Calculated properties

| Crystal | Symmetry | System | Functional | Remark | Result |
|---|---|---|---|---|---|
| gallium(III) arsenide (GaAs) | - | Ta dopant on a Ga site (Ta_{Ga}), spin state with total moment 1 μB for defect charge +1 and 2 μB for defect charge 0 | DD-r²SCAN | such values missed their lab check | free-to-bound emission linewidth at 0 K (electron capture in charge state +1) 0.11 eV; emission bandwidth at 0 K for hole capture by a center of charge 0 0.11 eV |
| wurtzite AlN | P63mc | Os on Al's site, net spin 1 μB at charge 0 and 2 μB at charge -1 | r²SCAN | such values missed their lab check | free-to-bound emission linewidth at 0 K (electron capture in charge state 0) 0.52 eV; emission bandwidth at 0 K for hole capture by a center of charge -1 0.52 eV |
| 3C-silicon carbide | F4̄3m, #216 | Au dopant on a Si site (Au_{Si}), spin state with total moment 3 μB for defect charge 0 and 2 μB for defect charge -1 | DD-r²SCAN | the spin is unsure; such values missed their lab check | free-to-bound emission linewidth at 0 K (electron capture in charge state 0) 0.28 eV; emission bandwidth at 0 K for hole capture by a center of charge -1 0.30 eV |
| cubic copper(I) oxide (Cu₂O) | Pn3̄m, #224 | Zn dopant on a Cu site (Zn_{Cu}), spin state with total moment 0 μB for defect charge +1 and 1 μB for defect charge 0 | HSE | such values missed their lab check | emission bandwidth at 0 K for hole capture by a center of charge 0 0.16 eV |
| monoclinic hafnia | - | Sc–Cu complex (Sc_{Hf}–Cuᵢ), N↑ − N↓ equivalent to 0 μB at q = 0 and 1 μB at q = -1, higher-lying local minimum at q = 0 | HISS | one charge is never the lowest (negative U); the host also self-traps holes; such values missed their lab check | emission bandwidth at 0 K for hole capture by a center of charge -1 0.56 eV |
| zinc(II) oxide (ZnO) | - | Ga–vacancy complex (Ga_{Zn}–V_{O}), spin state with total moment 1 μB for defect charge +2 and 0 μB for defect charge +1 | HSE | one charge is never the lowest (negative U); the pair isn't bound at some charges; such values missed their lab check | free-to-bound emission linewidth at 0 K (electron capture in charge state +2) 0.36 eV |
| cubic boron nitride | - | Cr dopant on a B site (Cr_{B}), spin state with total moment 3 μB for defect charge 0 and 4 μB for defect charge -1 | HSE | such values missed their lab check | free-to-bound emission linewidth at 0 K (electron capture in charge state 0) 0.51 eV; emission bandwidth at 0 K for hole capture by a center of charge -1 0.53 eV |
| anatase TiO2 | I41/amd | Co on Ti's site, net spin 3 μB at charge 0 and 4 μB at charge -1, in a metastable form at charge 0 | HSE | the same atoms are lower as another defect; a lower electronic state was found; such values missed their lab check | free-to-bound emission linewidth at 0 K (electron capture in charge state 0) 0.57 eV |